DFT results

Formula; Case; Method; Volume per cation site [Å³]; (σ_xx + σ_yy)/2 with z along the plane normal, tensile positive [GPa]
Pca2₁ HfO2 with an uncompensated oxygen-vacancy concentration of 3.12% of the O sublattice; Hf32O62 supercell in its lowest-energy orientation, clamped to the -2% biaxially strained (111) plane of the polar phase; r²SCAN+rVV10; 32.13; -8.9